First-principles data

ordered Ga0.625In0.375N in P3m1; PET-OMAD-S (machine-learned potential); ΔEf: -0.32 eV per atom
Ga3NiSc2 in P3m1; MACE-MPA-0 (machine-learned potential); ΔEf: -0.62 eV per atom